Simulation summary

## α-quartz silicon dioxide, Au_{Si} defect, most stable geometry for each charge state
HSEsol results
remark: depends on the cell's size; not checked against measurements
shift per unit pressure of the (0/-1) defect level measured from the valence band edge, E_T − E_V: 92 meV/GPa
pressure coefficient of E_C − ε(0/-1): 12 meV/GPa